Computed values

Task: estimate the DFT (LDA) result for ordered Ta0.5Nb0.5N(010) (Imm2) (slab thickness = 4.3 Å).
Answer: surface energy 4.0 J/m^2

Q: What does DFT (r2SCAN) give for Al5GaN6(10-10) (P31m) (slab thickness = 9.4 Å)?
A: The surface energy is 2.5 J/m^2.

Measurements on CuGaSe2 (I-42d) find an electron affinity of 4 eV.
Task: estimate the PBE+D3 result for chalcopyrite copper gallium diselenide(110) (I-42d) (slab thickness = 6.0 Å).
Answer: electron affinity 4.5 eV

Task: estimate the HSE06@PBE result for a film, in (11-20) orientation, of ordered Cd0.5Zn0.5S (≈8-Å-thick layer with the outermost S substituted by Se, indices in the ordered crystal's lattice basis).
Answer: calculated electronic band gap 3.1 eV